Computed values

TiTaF7 in I4/mmm was studied in r²SCAN+U+rVV10, where its ΔHf equals -3.48 eV/atom.
Within r2SCAN, Zn3GaN3 in P-6m2 is found to have a ΔHf of -0.17 eV/atom.
ZrNbWN5 in P2_1/c was studied in r2SCAN, where its ΔHf equals -1.07 eV/atom.
Within r2SCAN, GaNbO3 in Cm is found to have a ΔHf of -2.35 eV/atom.
Within r2SCAN, K2Mg2TeO6 in C2/m is found to have a ΔHf of -2.10 eV/atom.
Within r2SCAN, ScTi3Pd12 in Im-3m is found to have a ΔHf of -0.72 eV/atom.
CuGe2O5 in C2/m was studied in r2SCAN, where its ΔHf equals -1.53 eV/atom.
Within r²SCAN+rVV10, Bi2Se2S in Pnma is found to have a ΔHf of -0.43 eV/atom.
Within r2SCAN, TcAu2Tl5 in P-6 is found to have a ΔHf of 0.04 eV/atom.
Within r2SCAN, LaMn4C4 in Cm is found to have a ΔHf of -0.05 eV/atom.
Within r2SCAN, CuAl2PN4 in Pmn2_1 is found to have a ΔHf of -1.00 eV/atom.
CrO3 in Ama2 was studied in r²SCAN+rVV10, where its ΔHf equals -1.66 eV/atom. In experiments on CrO3 (Ama2), the formation enthalpy is -586.1 kJ/mol.